First-principles data

- asymmetric 41.0° grain boundary (1 -11 7)/(3 -3 1) (Σ57) in CsCl-type NiAl: RPBE (remark: not checked against measurements) γGB 1.16 J m-2
- Σ13 (31-40)[0001] symmetric tilt grain boundary in hcp Os: DFT-PBEsol (remark: the same calculation in r2SCAN missed its lab check) γGB 2.530 J m-2